| compound | system | functional | initial-state Ni-C bond length for the ligand that is lost [Å] | initial-state Ni-N bond length for the ligand that is lost [Å] | total WMBO to the leaving ligand | sum of Bader atomic charges over the leaving ligand in the reactant [e] | D_e (frozen fragment geometries) [kJ/mol] |
|---|---|---|---|---|---|---|---|
| the gas-phase reaction Ni(dmp)2 → Ni(dmp) + dmp | dmp: 3-dimethylaminopropyl | PBE0-D3(BJ) | 1.906 | 2.108 | 0.89 | -0.27 | 367 |